Compound  Space group  System  Method  Surface energy [J/m²]
V3Mo2Ru  Cmmm  (010) surface, 6.4 Å film  DFT-r2SCAN  2.99